DFT results

anti-ThCr2Si2-type BiLa₂O₂, +2.25% shear strain between [001] and [100] by mBEEF => DOS near E_F (about ±0.2 eV) 0.153 states/eV per atom
Zr3N [P6322] by r2SCAN+SOC => DOS near E_F (about ±0.2 eV) 0.528 states/eV per atom
Pt₃ZrMg₂ [P4/mmm], on the lattice of Mg2TaPt3 by r2SCAN+SOC => DOS near E_F (about ±0.2 eV) 0.386 states/eV per atom
Ge2Sn [Imm2] by MS2 => DOS near E_F (about ±0.2 eV) 0.022 states/eV per atom
NbTiHfGe [P4mm] by PBEsol => DOS near E_F (about ±0.2 eV) 0.733 states/eV per atom, mean carrier speed at the Fermi energy 3.454 10⁵ m/s, Voigt–Reuss–Hill shear modulus 52.96 GPa, Young's modulus (Voigt–Reuss–Hill average) 141.3 GPa, second-order elastic constant C11 186.7 GPa, second-order elastic constant C12 133.3 GPa
Co2Al3 [P-3m1] by r2SCAN+rVV10 => DOS near E_F (about ±0.2 eV) 0.752 states/eV per atom
LaRhGe3 [I4mm] by PBEsol => DOS near E_F (about ±0.2 eV) 0.318 states/eV per atom
Ni₂B [C2/m] by LDA => DOS near E_F (about ±0.2 eV) 0.463 states/eV per atom
In2NAs [P3m1], -3% biaxial strain in the (10-10) plane by HSE06 => DOS near E_F (about ±0.2 eV) 0.085 states/eV per atom
CdAg₃ [Pm-3m] by PBEsol => DOS near E_F (about ±0.2 eV) 0.266 states/eV per atom, mean carrier speed at the Fermi energy 12.79 10⁵ m/s
CoGeSTe [Cm] by BLYP => DOS near E_F (about ±0.2 eV) 0.550 states/eV per atom
CrRh [Pmma], at 6 GPa by HSE06 => DOS near E_F (about ±0.2 eV) 0.802 states/eV per atom, mean carrier speed at the Fermi energy 4.493 10⁵ m/s
FeB-type HfSi [Pnma], +1.5% biaxial strain in the (100) plane, other dimensions held by r²SCAN => DOS near E_F (about ±0.2 eV) 0.209 states/eV per atom, E_strained − E_unstrained 8.695 meV/atom, average of the two in-plane principal stresses (tension taken as positive) 5.317 GPa
ZnCuPd [I4mm] by r²SCAN => DOS near E_F (about ±0.2 eV) 0.330 states/eV per atom, mean carrier speed at the Fermi energy 7.633 10⁵ m/s
CuRu₂ [P6₃/mmc] by AM05 => DOS near E_F (about ±0.2 eV) 1.136 states/eV per atom
Ni₂Pd₃Mg [P-3m1] by WC => DOS near E_F (about ±0.2 eV) 1.260 states/eV per atom, spin polarization around the Fermi energy -64.48 %, max. atomic spin moment m_s 0.602 μ_B
Ta3MoN4 [P-6m2] by LDA => DOS near E_F (about ±0.2 eV) 0.371 states/eV per atom
WSi2C3 [P3m1] by TM => DOS near E_F (about ±0.2 eV) 0.277 states/eV per atom
AlRhCuNb [P4mm] by PBEsol => DOS near E_F (about ±0.2 eV) 0.625 states/eV per atom, mean carrier speed at the Fermi energy 3.972 10⁵ m/s, Voigt–Reuss–Hill shear modulus 92.67 GPa, Young's modulus (Voigt–Reuss–Hill average) 239.1 GPa, second-order elastic constant C11 292.4 GPa, second-order elastic constant C12 133.4 GPa
Sn₅C [I-4m2] by r²SCAN => DOS near E_F (about ±0.2 eV) 0.313 states/eV per atom
Ag2CuAl [Imm2] by HSE12s => DOS near E_F (about ±0.2 eV) 0.222 states/eV per atom, mean carrier speed at the Fermi energy 12.80 10⁵ m/s
GaPdRhMg [F-43m] by HSE06 => DOS near E_F (about ±0.2 eV) 0.297 states/eV per atom, mean carrier speed at the Fermi energy 6.762 10⁵ m/s
In3SeS [P2/m] by WC => DOS near E_F (about ±0.2 eV) 0.219 states/eV per atom
AlRh₄Ti₅ [P4/mmm] by LDA (VWN) => DOS near E_F (about ±0.2 eV) 1.187 states/eV per atom